ZrMo3Se2Te6 (space group P3m1, No. 156) | BEEF-vdW | enthalpy of formation -0.44 eV atom⁻¹
LiTa2NbO8 (space group Cm, No. 8) | SCAN+rVV10 | enthalpy of formation -2.96 eV atom⁻¹
Hg3ZnS3Se (space group Pm, No. 6) | r²SCAN | enthalpy of formation -0.39 eV atom⁻¹
ZnPbSn2S2Se2 (space group P2/m) | PET-OMAD-S (machine-learned potential) | enthalpy of formation -0.40 eV atom⁻¹
Sn5SeTe4 (space group R-3m) | optB86b-vdW (remark: doubtful: it includes the strain energy of another functional's geometry) | enthalpy of formation -0.34 eV atom⁻¹
Cd5STeSe3 (space group P1, No. 1) | WC (remark: doubtful: it includes the strain energy of another functional's geometry) | enthalpy of formation -0.53 eV atom⁻¹
Sc2RuAl (space group Fm-3m, No. 225) | WC | enthalpy of formation -0.52 eV atom⁻¹
ScAu5Si (space group P4/mmm, No. 123) | rev-vdW-DF2 (remark: doubtful: it includes the strain energy of another functional's geometry) | enthalpy of formation -0.33 eV atom⁻¹
Ga2S2Se (space group I41md, No. 109) | WC | enthalpy of formation -0.64 eV atom⁻¹
Pb2LaNbO6 (space group I4/m, No. 87) | r²SCAN | enthalpy of formation -2.39 eV atom⁻¹
Ca4MgTe5 (space group Immm) | LDA | enthalpy of formation -1.55 eV atom⁻¹
SrNiAuZn (space group R3m, No. 160) | r2SCAN+rVV10 | enthalpy of formation -0.35 eV atom⁻¹
LiCdSeI (space group R3m, No. 160) | PBEsol+D3 | enthalpy of formation -0.97 eV atom⁻¹
TiPtSSe3 (space group P3m1, No. 156) | LDA (remark: doubtful: it includes the strain energy of another functional's geometry) | enthalpy of formation -0.80 eV atom⁻¹
YHfPt4Ga2 (space group P-6m2, No. 187) | r²SCAN | enthalpy of formation -1.10 eV atom⁻¹
In4SbAs5 (space group Imm2, No. 44) | PBEsol | enthalpy of formation -0.03 eV atom⁻¹
Sr2BiCl2 (space group I4/mmm, No. 139) | HSE06 | enthalpy of formation -1.78 eV atom⁻¹
Au2InAlS2Se2 (space group P1) | r²SCAN | enthalpy of formation -0.56 eV atom⁻¹
Pd3Ag (space group Cmmm, No. 65) | PET-OMAD-S (machine-learned potential) | enthalpy of formation -0.01 eV atom⁻¹
HfRuTi2N2 (space group Pm, No. 6) | PET-MAD-S 1.6 (machine-learned potential) | enthalpy of formation -1.12 eV atom⁻¹
CdHg5S4Te2 (space group P3m1, No. 156) | r²SCAN | enthalpy of formation -0.28 eV atom⁻¹
Mg7Zn (space group Fm-3m) | PET-MAD-S 1.6 (machine-learned potential) | enthalpy of formation 0.01 eV atom⁻¹
Ni2Ag2Zn (space group I4/mmm, No. 139) | HSE06 | enthalpy of formation 0.03 eV atom⁻¹
KYTe2 (space group P-3m1, No. 164) | SG4 | enthalpy of formation -1.32 eV atom⁻¹